Calculations on LiAu2F8 (space group C2/m) with r2SCAN+rVV10 yield a CBM effective mass of 4.10 m_e. Calculations on MgNiW2O8 (space group P1, triclinic) with r2SCAN+U yield an EFG tensor eigenvalue Vzz for Mg of -0.59 ×10²¹ V/m², a η of the EFG at Mg of 0.67, a magnitude of CQ(Mg) of 2.82 MHz, a position of the highest-frequency peak in the magnesium NQR spectrum of 0.789 MHz, an EFG tensor eigenvalue Vzz for Ni of -2.32 ×10²¹ V/m² and a η of the EFG at Ni of 0.93. With r²SCAN, we obtain for V6MnIn (space group Pm-3) a smallest vanadium–vanadium separation d_min of 2.28 Å, a minimum V–Mn interatomic distance of 2.67 Å and a minimum V–In interatomic distance of 2.73 Å. With r²SCAN, we obtain for Pd4AuSn (space group C2/m, monoclinic) an unscreened plasma frequency of 5.72 eV, a vF,rms of 7.30 ×10⁵ m/s, a ρλ of 11.6 ×10⁻¹⁶ Ω m², a ħω_p,min of 5.01 eV, a maximum plasma frequency of 6.27 eV and a ρλ along the most favorable axis of 10.3 ×10⁻¹⁶ Ω m². Calculations on Ba2IrO5 (space group Pnma, orthorhombic) with r²SCAN yield a ⟨V_Bader⟩(Ba) of 22.5 Å^3, a ⟨V_Bader⟩(Ir) of 10.5 Å^3 and a ⟨V_Bader⟩(O) of 13.0 Å^3. Calculations on HfFePt2 (space group I4/mmm, tetragonal) with r²SCAN yield an average interband ε₂ between 800 and 2500 nm of 15. With HSE, we obtain for Na2Mg(SO3)2·2H2O (space group P-1, triclinic) a calculated Eg of 6.6 eV. Calculations on Ba3PdGa3 (space group Cmcm) with r²SCAN yield a reflectivity (450 nm) of 46 %, a reflectivity (550 nm) of 50 %, a reflectivity (633 nm) of 47 % and a reflectivity (650 nm) of 47 %.